First-principles data

compound; space group; case; theory; remark; result
alpha-aluminum oxide; R-3c, #167; N_O-Cu_i complex; DFT (r2SCAN); N_O–Cu_i(+5) may not be converged; transition level (+5/+3) above Ev -1.08 eV
orthorhombic calcium titanium oxide; -; F_O, on the 4c site with fractional coordinates (0.48, 0.25, 0.58); hybrid DFT (HSE06); "further charges may be stable; By its imaginary polar vibration the perfect crystal would distort at 0 K, and these numbers are for the undistorted form"; "donor level (+1/0) above Ev 3.92 eV; donor ionization energy (+1/0) 0.00 eV"
Au(SeO3)Cl; P-1, #2; S_O, Wyck. 2i, x/a = 0.09, y/b = 0.0, z/c = 0.68; DD-RSH-CAM; -; "double donor level (+2/+1) above Ev 0.49 eV; double donor level (+2/+1) below Ec 3.45 eV; donor level (+1/0) above Ev 1.05 eV; donor ionization energy (+1/0) 2.88 eV"
Ca2SiB2O7; P-421m; Al on Si's site; r2SCAN with HSE06 band edges; further charges may be stable; "acceptor ionization energy (0/-1) 1.31 eV; acceptor level (0/-1) below Ec 6.41 eV"
beta-aluminium fluoride; -; O_F, on the 4c site with fractional coordinates (0, 0.03, 0.25); DD-RSH-CAM; -; "donor level (+1/0) above Ev 5.68 eV; donor ionization energy (+1/0) 9.96 eV; acceptor ionization energy (0/-1) 9.31 eV; acceptor level (0/-1) below Ec 6.33 eV"
magnesium zinc phosphide Mg2ZnP2; P3m1, #156; V_P, Wyckoff position 1a (0, 0, 0.61); r2SCAN with HSE06 band edges; further charges may be stable; "acceptor ionization energy (0/-1) 1.32 eV; acceptor level (0/-1) below Ec 0.33 eV"
columbite-type MgV2O6; Pbcn; O vacancy, site 8d at 0.08 0.12 0.6; r2SCAN with HSE06 band edges; further charges may be stable; "double donor level (+2/+1) above Ev 2.57 eV; double donor level (+2/+1) below Ec 0.99 eV"
rutile stannic oxide; P42/mnm, #136; N_O-Zn_Sn complex; PBE0; -; "triple donor level (+3/+2) above Ev 2.05 eV; transition level (+2/0) above Ev 2.60 eV; transition level (0/-2) above Ev 2.62 eV"
α-quartz germania; -; N_O-Si_Ge complex; PBE0; the host may rearrange around N_O–Si_Ge(+2); double donor level (+2/+1) above Ev 1.49 eV
ordered GeTe0.5Se0.5; R3m, #160; F_Te; DD-RSH-CAM; -; "acceptor ionization energy (0/-1) 0.01 eV; acceptor level (0/-1) below Ec 0.35 eV"
strontium orthogermanate; P21/c, #14; O_i; r2SCAN with HSE06 band edges; -; "double donor level (+2/+1) above Ev 0.84 eV; double donor level (+2/+1) below Ec 4.68 eV; donor level (+1/0) above Ev 1.16 eV; donor ionization energy (+1/0) 4.36 eV; acceptor ionization energy (0/-1) 2.58 eV; acceptor level (0/-1) below Ec 2.94 eV"
Cu2HgSiTe2S2; C2, #5; Li_Hg; hybrid DFT (HSE06); -; "acceptor ionization energy (0/-1) 0.02 eV; acceptor level (0/-1) below Ec 0.99 eV"